Simulation summary

According to r2SCAN meta-GGA, Ga6Ni4Ca in P-6m2 has a G-modulus of 50.4 GPa, a Young modulus of 132 GPa, a Poisson's coefficient ν of 0.31, a D_calc of 7.14 g/cm^3, a bulk modulus −V(∂P/∂V) of 118 GPa and a universal elastic anisotropy index of 0.04. At the r2SCAN meta-GGA level, SrCuF4 in I4/mcm shows a G-modulus of 27.9 GPa, a Young modulus of 74.4 GPa, a Poisson's coefficient ν of 0.33, a D_calc of 4.45 g/cm^3, a bulk modulus −V(∂P/∂V) of 73.5 GPa and a universal elastic anisotropy index of 0.21. According to r2SCAN meta-GGA, AlNi6Ti in P4/mmm has a G-modulus of 101 GPa, a Young modulus of 260 GPa, a Poisson's coefficient ν of 0.29, a D_calc of 7.95 g/cm^3, a bulk modulus −V(∂P/∂V) of 209 GPa and a universal elastic anisotropy index of 1.0. According to r2SCAN meta-GGA, Ni2CuB2 in P4/mbm has a G-modulus of 94.9 GPa, a Young modulus of 254 GPa, a Poisson's coefficient ν of 0.34, a D_calc of 7.95 g/cm^3, a bulk modulus −V(∂P/∂V) of 257 GPa and a universal elastic anisotropy index of 1.5. At the r2SCAN meta-GGA level, Ir12LaB6 in R-3m shows a G-modulus of 79.7 GPa, a Young modulus of 219 GPa, a Poisson's coefficient ν of 0.37, a D_calc of 16.9 g/cm^3, a bulk modulus −V(∂P/∂V) of 289 GPa and a universal elastic anisotropy index of 1.8. At the r2SCAN meta-GGA level, MnTa2 in I4/mmm shows a G-modulus of 111 GPa, a Young modulus of 287 GPa, a Poisson's coefficient ν of 0.30, a D_calc of 14.9 g/cm^3, a bulk modulus −V(∂P/∂V) of 236 GPa and a universal elastic anisotropy index of 0.16. At the r2SCAN meta-GGA level, Al3Pd2Sr in P6/mmm shows a G-modulus of 46.3 GPa, a Young modulus of 120 GPa, a Poisson's coefficient ν of 0.30, a D_calc of 5.62 g/cm^3, a bulk modulus −V(∂P/∂V) of 97.4 GPa and a universal elastic anisotropy index of 0.15. At the r2SCAN meta-GGA level, Au9Pt2Pd in P4/mmm shows a G-modulus of 21.5 GPa, a Young modulus of 61.8 GPa, a Poisson's coefficient ν of 0.44, a D_calc of 18.6 g/cm^3, a bulk modulus −V(∂P/∂V) of 171 GPa and a universal elastic anisotropy index of 0.81. At the r2SCAN meta-GGA level, Rh6YGe3Si in P-6m2 shows a G-modulus of 89.7 GPa, a Young modulus of 235 GPa, a Poisson's coefficient ν of 0.31, a D_calc of 9.53 g/cm^3, a bulk modulus −V(∂P/∂V) of 204 GPa and a universal elastic anisotropy index of 0.15. At the r2SCAN meta-GGA level, V2ZnBaO7 in P21/c shows a G-modulus of 22.7 GPa, a Young modulus of 59.6 GPa, a Poisson's coefficient ν of 0.31, a D_calc of 4.43 g/cm^3, a bulk modulus −V(∂P/∂V) of 48.3 GPa and a universal elastic anisotropy index of 0.95. According to r2SCAN meta-GGA, AlRuSc2 in P4/mmm has a G-modulus of 63.4 GPa, a Young modulus of 159 GPa, a Poisson's coefficient ν of 0.26, a D_calc of 5.06 g/cm^3, a bulk modulus −V(∂P/∂V) of 108 GPa and a universal elastic anisotropy index of 0.50. At the r2SCAN meta-GGA level, PdNi3Ca2Ge4 in P-4m2 shows a G-modulus of 39.3 GPa, a Young modulus of 105 GPa, a Poisson's coefficient ν of 0.33, a D_calc of 6.51 g/cm^3, a bulk modulus −V(∂P/∂V) of 103 GPa and a universal elastic anisotropy index of 0.92. At the r2SCAN meta-GGA level, ordered Zr0.2Ti0.8Co in P4/mmm shows a G-modulus of 79.8 GPa, a Young modulus of 204 GPa, a Poisson's coefficient ν of 0.28, a D_calc of 6.88 g/cm^3, a bulk modulus −V(∂P/∂V) of 153 GPa and a universal elastic anisotropy index of 0.00. According to r2SCAN meta-GGA, Al2PtPd2IrTi2 in P-4m2 has a G-modulus of 24.0 GPa, a Young modulus of 69.1 GPa, a Poisson's coefficient ν of 0.44, a D_calc of 10.5 g/cm^3, a bulk modulus −V(∂P/∂V) of 199 GPa and a universal elastic anisotropy index of 36. At the r2SCAN meta-GGA level, orthorhombic Cs2SO4 shows a G-modulus of 12.8 GPa, a Young modulus of 33.2 GPa, a Poisson's coefficient ν of 0.29, a D_calc of 4.23 g/cm^3, a bulk modulus −V(∂P/∂V) of 26.9 GPa and a universal elastic anisotropy index of 0.05. When it is measured, the density is 4.24 g/cm³ (288 to 298 K) and the bulk modulus is 28.4 GPa. At the r2SCAN meta-GGA level, AlAuCu2 in I4/mmm shows a G-modulus of 39.9 GPa, a Young modulus of 110 GPa, a Poisson's coefficient ν of 0.38, a D_calc of 10.7 g/cm^3, a bulk modulus −V(∂P/∂V) of 153 GPa and a universal elastic anisotropy index of 7.5. According to r2SCAN meta-GGA, Y4GeTeS2 in P2/m has a G-modulus of 49.3 GPa, a Young modulus of 122 GPa, a Poisson's coefficient ν of 0.24, a D_calc of 5.29 g/cm^3, a bulk modulus −V(∂P/∂V) of 77.8 GPa and a universal elastic anisotropy index of 0.74. At the r²SCAN+rVV10 level, CaZn2BiSb in P3m1 shows a G-modulus of 13.8 GPa, a Young modulus of 37.8 GPa, a Poisson's coefficient ν of 0.37, a D_calc of 6.41 g/cm^3, a bulk modulus −V(∂P/∂V) of 48.3 GPa and a universal elastic anisotropy index of 7.0. According to r²SCAN+rVV10, FeC4PH12Br4 in F-43m has a G-modulus of 5.1 GPa, a Young modulus of 12.7 GPa, a Poisson's coefficient ν of 0.26, a D_calc of 2.36 g/cm^3, a bulk modulus −V(∂P/∂V) of 8.7 GPa and a universal elastic anisotropy index of 0.01. At the r2SCAN meta-GGA level, TiCrC2 in P63/mmc shows a G-modulus of 192 GPa, a Young modulus of 461 GPa, a Poisson's coefficient ν of 0.20, a D_calc of 5.65 g/cm^3, a bulk modulus −V(∂P/∂V) of 256 GPa and a universal elastic anisotropy index of 0.05. At the r²SCAN+rVV10 level, Ag2SrBaSb2 in P-3m1 shows a G-modulus of 31.5 GPa, a Young modulus of 77.4 GPa, a Poisson's coefficient ν of 0.23, a D_calc of 6.42 g/cm^3, a bulk modulus −V(∂P/∂V) of 44.5 GPa and a universal elastic anisotropy index of 0.49. At the r2SCAN meta-GGA level, LaNiRhSnSb in P4/nmm shows a G-modulus of 36.9 GPa, a Young modulus of 99.5 GPa, a Poisson's coefficient ν of 0.35, a D_calc of 8.57 g/cm^3, a bulk modulus −V(∂P/∂V) of 109 GPa and a universal elastic anisotropy index of 0.56. At the r2SCAN meta-GGA level, VTi3C2As2 in P3m1 shows a G-modulus of 86.8 GPa, a Young modulus of 226 GPa, a Poisson's coefficient ν of 0.30, a D_calc of 5.95 g/cm^3, a bulk modulus −V(∂P/∂V) of 189 GPa and a universal elastic anisotropy index of 2.0. At the r2SCAN meta-GGA level, Mg7InSn2 in I4/mmm shows a G-modulus of 21.8 GPa, a Young modulus of 56.3 GPa, a Poisson's coefficient ν of 0.29, a D_calc of 3.56 g/cm^3, a bulk modulus −V(∂P/∂V) of 44.8 GPa and a universal elastic anisotropy index of 0.58. At the r²SCAN+U level, MnFe3P4O16 in Pm shows a G-modulus of 50.5 GPa, a Young modulus of 118 GPa, a Poisson's coefficient ν of 0.17, a D_calc of 3.64 g/cm^3, a bulk modulus −V(∂P/∂V) of 59.4 GPa and a universal elastic anisotropy index of 0.49. At the r²SCAN+U level, NiMn5P6O24 in R3 shows a G-modulus of 63.8 GPa, a Young modulus of 158 GPa, a Poisson's coefficient ν of 0.24, a D_calc of 3.56 g/cm^3, a bulk modulus −V(∂P/∂V) of 98.7 GPa and a universal elastic anisotropy index of 0.13. According to r²SCAN+rVV10, SnSrS3 in R-3 has a G-modulus of 20.0 GPa, a Young modulus of 53.9 GPa, a Poisson's coefficient ν of 0.35, a D_calc of 3.92 g/cm^3, a bulk modulus −V(∂P/∂V) of 57.6 GPa and a universal elastic anisotropy index of 1.1. At the r2SCAN meta-GGA level, Co4FeZr in F-43m shows a G-modulus of 72.3 GPa, a Young modulus of 192 GPa, a Poisson's coefficient ν of 0.33, a D_calc of 8.32 g/cm^3, a bulk modulus −V(∂P/∂V) of 183 GPa and a universal elastic anisotropy index of 1.1. According to r2SCAN meta-GGA, Hf2InBa3O9 in P-3m1 has a G-modulus of 78.8 GPa, a Young modulus of 200 GPa, a Poisson's coefficient ν of 0.27, a D_calc of 7.66 g/cm^3, a bulk modulus −V(∂P/∂V) of 145 GPa and a universal elastic anisotropy index of 0.09. According to r2SCAN meta-GGA, Y3MnNi8 in R3m has a G-modulus of 52.8 GPa, a Young modulus of 140 GPa, a Poisson's coefficient ν of 0.33, a D_calc of 7.63 g/cm^3, a bulk modulus −V(∂P/∂V) of 134 GPa and a universal elastic anisotropy index of 0.16. At the r2SCAN meta-GGA level, Ti4C2BiSb in P-6m2 shows a G-modulus of 48.0 GPa, a Young modulus of 129 GPa, a Poisson's coefficient ν of 0.34, a D_calc of 7.36 g/cm^3, a bulk modulus −V(∂P/∂V) of 132 GPa and a universal elastic anisotropy index of 1.7. According to r2SCAN meta-GGA, RhThSi3 in I4mm has a G-modulus of 66.4 GPa, a Young modulus of 172 GPa, a Poisson's coefficient ν of 0.29, a D_calc of 7.93 g/cm^3, a bulk modulus −V(∂P/∂V) of 140 GPa and a universal elastic anisotropy index of 0.06.